Simulation summary

compound & symmetry & functional & remark & formation enthalpy [eV atom⁻¹] \\
\hline
orthorhombic Hf$_{2}$MgO$_{5}$ & #63 & TM & doubtful: it includes the strain energy of another functional's geometry & -3.38 \\
orthorhombic LaNO$_{2}$Ti & #51 & r2SCAN & - & -3.02 \\
tetragonal Co$_{2}$GePtSi$_{2}$ & #123 & RPA@PBEsol & doubtful: it includes the strain energy of another functional's geometry & -0.08 \\
PdNiSi & P4/nmm & PET-OMat-S (machine-learned potential) & - & -0.66 \\
tetragonal CaFeGe$_{2}$Rh & #119 & vdW-DF-cx & doubtful: it includes the strain energy of another functional's geometry & -0.58 \\
tetragonal BiGaPt$_{2}$Zr$_{2}$ & #122 & r2SCAN+D3(BJ)-ATM & - & -1.00 \\
monoclinic Pt$_{2}$S$_{6}$Zr & #12 & vdW-DF-C09 & doubtful: it includes the strain energy of another functional's geometry & -0.96 \\
cubic Re$_{2}$U & #227 & PET-OMat-S (machine-learned potential) & - & 0.04 \\
Cu2CdSiS2Te2 & C2 & r2SCAN & - & -0.40 \\
cubic Ge$_{4}$SeTe$_{3}$ & #221 & HSE06 & - & -0.03 \\
tetragonal AgCuPS$_{4}$ & #82 & MACE-MPA-0 (machine-learned potential) & - & -0.20 \\
monoclinic Ag$_{3}$Bi$_{2}$Cu$_{3}$Sn$_{2}$ & #6 & HSE06 & - & 0.08 \\
tetragonal Be$_{2}$Hg$_{2}$MgS$_{5}$ & #119 & PBEsol & - & -0.71 \\
monoclinic Co$_{5}$Ge$_{4}$Ni & #6 & HSE06 & doubtful & -0.12 \\
Tl3ErV2O8 & P-3m1 & mBEEF & doubtful: it includes the strain energy of another functional's geometry & -2.35 \\
orthorhombic Ni$_{3}$PdPt & #44 & HSE06 & doubtful: it includes the strain energy of another functional's geometry & -0.20 \\